C14H16CuN6S2 (space group Cmc21)
functional: r2SCAN+rVV10
electron m* (∥ c): 22 m₀

MnV(PO4)2F2 (space group P-1, triclinic)
functional: r2SCAN+U
me*[100]: 0.73 m₀
effective electron mass at 18° to the c direction: 11 m₀

Cs3NaZn2Sn2 (space group Pm, monoclinic)
functional: r²SCAN
electron effective mass along [010]: 0.42 m₀
mn* at 3° to the bc-plane normal: 0.86 m₀
effective electron mass at 3° to the c direction: 5.5 m₀

Sr2Cu2Cl7 (space group C2/m)
functional: r2SCAN+rVV10
electron effective mass in a direction tilted 13 degrees from the a axis: 1.2 m₀
me* at 13° from the ab-plane normal: 7.5 m₀
electron effective mass along [010]: 13 m₀